First-principles data

| crystal | case | method | remark | result |
|---|---|---|---|---|
| Ce-doped polar orthorhombic ZrO₂ (Pca2₁) with Ce on 6.25% of cation sites | (111) film, in-plane biaxial strain +2%, a single quasi-random Zr₃₀Ce₂O₆₄ configuration | r2SCAN+rVV10 | - | average Z*_Born(Ce) 5.50 e; average Z*_Born(Zr) 5.40 e; average Z*_Born(O) -2.70 e |
| Ce-doped monoclinic HfO₂ (P21/c) with 6.25% of cation sites substituted | +2% biaxial strain relative to the polar phase's (111) plane, lowest-energy orientation for this phase, one Hf₃₀Ce₂O₆₄ SQS cell | r2SCAN+rVV10 | - | average Z*_Born(Ce) 5.55 e; average Z*_Born(Hf) 5.19 e; average Z*_Born(O) -2.61 e |
| Ce-doped polar orthorhombic Hf₀.₂₅Zr₀.₇₅O₂ (Pca2₁) with Ce on 3.12% of cation sites | zero stress, one Zr₂₄Hf₇CeO₆₄ special quasirandom structure (SQS) | r2SCAN+rVV10 | - | average Z*_Born(Ce) 5.53 e; average Z*_Born(Zr) 5.37 e; average Z*_Born(Hf) 5.29 e; average Z*_Born(O) -2.68 e |
| Ce-doped polar orthorhombic HfO₂ (Pca2₁) with Ce on 12.5% of cation sites | (111) film, in-plane biaxial strain +2%, a single quasi-random Hf₂₈Ce₄O₆₄ configuration | r2SCAN+rVV10 | - | average Z*_Born(Ce) 5.45 e; average Z*_Born(Hf) 5.27 e; average Z*_Born(O) -2.64 e |
| Ce-doped monoclinic ZrO₂ (P21/c) with 9.38% of cation sites substituted | zero stress, one Zr₂₉Ce₃O₆₄ special quasirandom structure (SQS) | r2SCAN+rVV10 | - | average Z*_Born(Ce) 5.54 e; average Z*_Born(Zr) 5.35 e; average Z*_Born(O) -2.68 e |
| Ce-doped polar orthorhombic Hf₀.₅Zr₀.₅O₂ (Pca2₁) with Ce on 6.25% of cation sites | (001) film, in-plane biaxial strain +1%, a single quasi-random Hf₁₅Zr₁₅Ce₂O₆₄ configuration | r2SCAN+rVV10 | - | average Z*_Born(Ce) 5.49 e; average Z*_Born(Hf) 5.28 e; average Z*_Born(Zr) 5.36 e; average Z*_Born(O) -2.66 e |
| Ce-doped polar orthorhombic ZrO₂ (Pca2₁) with Ce on 18.8% of cation sites | zero stress, one Zr₂₆Ce₆O₆₄ special quasirandom structure (SQS) | r2SCAN+rVV10 | - | average Z*_Born(Ce) 5.56 e; average Z*_Born(Zr) 5.46 e; average Z*_Born(O) -2.74 e |
| Ce-doped polar orthorhombic HfO₂ (Pca2₁) with Ce on 9.38% of cation sites | zero stress, one Hf₂₉Ce₃O₆₄ special quasirandom structure (SQS) | r2SCAN+rVV10 | - | average Z*_Born(Ce) 5.47 e; average Z*_Born(Hf) 5.25 e; average Z*_Born(O) -2.64 e |
| Ce-doped monoclinic Hf₀.₂₅Zr₀.₇₅O₂ (P21/c) with 6.25% of cation sites substituted | zero stress, one Zr₂₃Hf₇Ce₂O₆₄ special quasirandom structure (SQS) | r2SCAN+rVV10 | - | average Z*_Born(Ce) 5.52 e; average Z*_Born(Zr) 5.31 e; average Z*_Born(Hf) 5.24 e; average Z*_Born(O) -2.65 e |
| Ce-doped polar orthorhombic Hf₀.₅Zr₀.₅O₂ (Pca2₁) with Ce on 12.5% of cation sites | zero stress, one Hf₁₄Zr₁₄Ce₄O₆₄ special quasirandom structure (SQS) | r2SCAN+rVV10 | - | average Z*_Born(Ce) 5.53 e; average Z*_Born(Hf) 5.31 e; average Z*_Born(Zr) 5.39 e; average Z*_Born(O) -2.69 e |
| Ce-substituted HfO₂ with the tetragonal P42/nmc structure and an Ce cation fraction of 12.5% | zero stress, one Hf₂₈Ce₄O₆₄ special quasirandom structure (SQS) | r2SCAN+rVV10 | the tetragonal cell is distorted, and is tetragonal only on average | average Z*_Born(Ce) 5.32 e; average Z*_Born(Hf) 5.29 e; average Z*_Born(O) -2.65 e |